{"compound": "Fr2BaZn3F12", "space_group": "R-3m", "method": "r²SCAN", "transport spin polarization Pt [%]": -100}